Simulation summary

Ga4Al2PAs5 (P1), neutral antisite arsenic on the aluminum sublattice (site 1 of 2), 24-site supercell, all Δμ = 0 relative to the elemental phases by DFT-r2SCAN -> E_form 2.8 eV
(11-20)-oriented SrCuBi surface (R3m), film 4.6 angstroms in thickness by DFT-r2SCAN -> E_surf 0.6 J/m^2
Mg6SnO8 (Fm-3m) by mBEEF -> theoretical max. energy gap near EF 4.761 eV, theoretical E_LUMO − E_HOMO 4.761 eV
SrNbO3 (R-3c), neutral oxygen-site vacancy, 40-atom host supercell by DFT-PBEsol -> electronic DOS in a window of about ±0.4 eV centered on the Fermi energy 0.304 states/eV per atom
(101)-oriented CaFe2Si2 surface (I4/mmm), film 10.8 angstroms in thickness by rMS-RPBEl -> electronic DOS in a window of about ±0.2 eV centered on the Fermi energy 0.332 states/eV per atom, spin polarization near EF 35.38 %, maximum local spin moment 2.067 μ_B
chalcopyrite CuAlS2 (I-42d), tellurium substituting for aluminum, site fraction 1/8 by DFT-PBEsol (remark: doubtful) -> net spin magnetization integrated over the cell 0.311 μ_B, maximum local spin moment 0.066 μ_B
alamosite (PbSiO3), neutral lead-site vacancy (site 3 of 3), 60-site supercell, all Δμ = 0 relative to the elemental phases by DFT-PBEsol -> E_form 4.3 eV
Cd2HgZnS4 (I-42m) by MACE-MPA-0 (machine-learned potential) -> cell volume per atom 25 Å³/atom
(100)-oriented Sc2In3 surface (P4/m), film 17.7 angstroms in thickness by PET-OMAD-S (machine-learned potential) -> E_surf 1.1 J/m^2
SrLaCu2Sb2 (P-3m1) by r²SCAN+SOC -> electronic DOS in a window of about ±0.2 eV centered on the Fermi energy 0.344 states/eV per atom
MgMnAu2 (Fm-3m) by PET-OMat-S (machine-learned potential) -> cell volume per atom 17 Å³/atom
KMnSbI6 (P312) by DFT-r2SCAN -> average electron effective mass 1.51 mₑ